Calculations on the reaction Al(acac)(CH3)2* → Al(CH3)2* + acac* on Al-terminated RuAl(100) (acac: acetylacetonate) with rev-vdW-DF2 (remark: DFT didn't follow the whole path) yield a length of the breaking Al-O bond in the transition state of 3.31 Å, a modulus of the imaginary harmonic frequency of the transition structure on a rigid slab of 94 cm⁻¹, a q$_{Bader}$(ads) at the TS of -0.89 e and a change in forward activation energy on including zero-point energy of -0.05 eV.
With rev-vdW-DF2, we obtain for the reaction Al(dmap)* → Al* + dmap* on Al/Ni-terminated NiAl(110) (dmap: 1-dimethylamino-2-propoxide) (remark: DFT didn't follow the whole path) a length of the breaking Al-O bond in the transition state of 2.39 Å, a modulus of the imaginary harmonic frequency of the transition structure on a rigid slab of 48 cm⁻¹, a q$_{Bader}$(ads) at the TS of -0.27 e and a change in forward activation energy on including zero-point energy of -0.06 eV.
With rev-vdW-DF2, we obtain for the reaction Al(hfac)* → Al* + hfac* on Rh(211) (hfac: hexafluoroacetylacetonate) (remark: a much lower path may exist) a length of the breaking Al-O bond in the transition state of 2.40 Å, a modulus of the imaginary harmonic frequency of the transition structure on a rigid slab of 118 cm⁻¹, a q$_{Bader}$(ads) at the TS of 0.48 e and a change in forward activation energy on including zero-point energy of -0.04 eV.
With rev-vdW-DF2, we obtain for the reaction Al(acac)I2* → AlI2* + acac* on Al-terminated θ-CuAl2(001) (acac: acetylacetonate) (remark: DFT didn't follow the whole path) a length of the breaking Al-O bond in the transition state of 1.83 Å, a modulus of the imaginary harmonic frequency of the transition structure on a rigid slab of 63 cm⁻¹, a q$_{Bader}$(ads) at the TS of -1.97 e and a change in forward activation energy on including zero-point energy of -0.03 eV.
With rev-vdW-DF2, we obtain for the reaction AlH(CH3O)* → AlH* + CH3O* on Al-terminated Al3Ta(110) (remark: the saddle has no imaginary mode on a rigid slab) a length of the breaking Al-O bond in the transition state of 3.45 Å, a q$_{Bader}$(ads) at the TS of -1.12 e and a change in forward activation energy on including zero-point energy of -0.04 eV.
Calculations on ligand dissociation AlH(acac)* → acac* + AlH* on the (111) facet of Ir (acac: acetylacetonate) with rev-vdW-DF2 (remark: the barrier may be far too high, as the path may not begin at the reactant's lowest pose; DFT didn't follow the whole path) yield a length of the breaking Al-O bond in the transition state of 2.57 Å, a modulus of the imaginary harmonic frequency of the transition structure on a rigid slab of 119 cm⁻¹, a q$_{Bader}$(ads) at the TS of 0.93 e and a change in forward activation energy on including zero-point energy of -0.09 eV.
With rev-vdW-DF2, we obtain for the elementary step *Al(N(CH$_3$)$_2$)(acac) → *Al(N(CH$_3$)$_2$) + *acac on the Al/Co termination of CoAl(110) (acac: acetylacetonate) (remark: DFT didn't follow the whole path) a length of the breaking Al-O bond in the transition state of 2.37 Å, a modulus of the imaginary harmonic frequency of the transition structure on a rigid slab of 22 cm⁻¹, a q$_{Bader}$(ads) at the TS of -1.05 e and a change in forward activation energy on including zero-point energy of -0.10 eV.
With rev-vdW-DF2, we obtain for the reaction Al(CH3CH(CH2)CH3)2(CH3CH(CH3)O)* → Al(CH3CH(CH2)CH3)2* + CH3CH(CH3)O* on Al-terminated γ-TiAl(110) a length of the breaking Al-O bond in the transition state of 3.15 Å, a modulus of the imaginary harmonic frequency of the transition structure on a rigid slab of 107 cm⁻¹, a q$_{Bader}$(ads) at the TS of -1.42 e and a change in forward activation energy on including zero-point energy of -0.04 eV.